ωB97M-V//ωB97X-D3(BJ) run on gas-phase reaction MoOF4 + Si(CH3)(OSiH3)3 → MoO(CH3)F3 + SiF(OSiH3)3, second reactant: a molecular model of a methyl; surface modeled: a low-k organosilicate (remark: not checked against measurements) finished: ΔrH(298 K) = -29.5 kJ/mol, reaction free energy ΔG at 100 °C and 1 bar = -36.4 kJ/mol, reaction free energy ΔG at 200 °C and 1 bar = -38.2 kJ/mol, reaction free energy ΔG at 300 °C and 1 bar = -39.9 kJ/mol, reaction free energy ΔG at 400 °C and 1 bar = -41.6 kJ/mol
DD-PBE0 run on H_i in a-In-Ga-Zn-O (In:Ga:Zn = 10:1:1), mean over sites (remark: a learned potential made the glass; not checked against measurements; in r2SCAN it would probably ionise first at some sites) finished: smallest activation energy for an elementary H jump between metal cations, charge state -1 = 0.85 eV